| Compound | Method | Remark | Result |
|---|---|---|---|
| non-crystalline Ta0.67La0.33O2.17 | r2SCAN+rVV10 | a learned potential made the glass | mass density (ρ) 7.243 g/cc; E 79.9 GPa; average cation coordination 6.23; mean bond distance 2.178 Å; formation energy relative to the pure elements -3.29 eV atom⁻¹ |
| non-crystalline Se0.42Te0.24Ge0.2Si0.14 | r2SCAN with HSE06's shift | a learned potential made the glass | n(1550 nm) 2.889 |
| a-Fe0.64B0.27Hf0.09 | DFT-r2SCAN | a learned potential made the glass | mass density (ρ) 8.365 g/cc; ⟨CN⟩ 11.8; mean bond distance 2.483 Å; formation energy relative to the pure elements -0.0570 eV atom⁻¹ |
| amorphous La50Si39Mg11 oxynitride with 22% N | DFT-r2SCAN | a learned potential made the glass | εs 17.9 |
| non-crystalline aluminum zirconium yttrium lanthanum oxynitride (Zr/(Al+Zr+Y+La) = 0.26, Y/(Al+Zr+Y+La) = 0.1, La/(Al+Zr+Y+La) = 0.05, N/(N+O) = 0.46) | r2SCAN+rVV10 | a learned potential made the glass | mass density (ρ) 4.271 g/cc; E 143 GPa; average cation coordination 4.83; mean bond distance 2.042 Å; formation energy relative to the pure elements -2.48 eV atom⁻¹ |
| non-crystalline S0.71Sb0.29 | DFT-r2SCAN | a learned potential made the glass | εs 15.6 |
| non-crystalline Si0.71P0.17Ca0.12O1.97 | r2SCAN with HSE06's shift | a learned potential made the glass | calculated Tauc optical gap 7.27 eV; n(633 nm) 1.498 |
| non-crystalline InZnSnOx (In:Zn:Sn = 50:28:22) | r2SCAN+rVV10 | a learned potential made the glass | mass density (ρ) 6.550 g/cc; E 103 GPa; average cation coordination 5.31; mean bond distance 2.103 Å; formation energy relative to the pure elements -1.72 eV atom⁻¹ |